Simulation summary

Crystal & System & Functional & Remark & Result \\
\hline
clean Si(001)-2×1 & band of the Ge-H stretch of GeH bonded to Ge and two Si (one mode per cell) at the reacting site after the step PH3(g) → PH2* + H* (at the two atoms of one dimer (bare Ge and bare Ge)), 2.4 nm² cell & r2SCAN+rVV10 & the product may have lower forms & ν̃_harm 2082 cm^-1; Morse-estimated fundamental ν$_{01}$ 2002 cm^-1; harmonic vibrational frequency upon H-to-D isotopic substitution 1482 cm^-1 \\
OH-terminated α-cristobalite SiO$_{2}$(101) with 4.9 single Si-OH groups per nm² & loss peak (mostly the O-H stretch of weakly hydrogen-bonded OH bonded to Si) in the infrared difference spectrum (after less before, reacting groups only, field normal to the surface, 20 cm-1 line width) of the step O-H* + SiPh(OMe)3 → O-SiPh(OMe)2* + MeOH, slab model with a cell area of 1.6 nm² & r2SCAN+rVV10 & such values missed their lab check in r2SCAN+rVV10; the product may have lower forms & ν̃_harm 3697 cm^-1 \\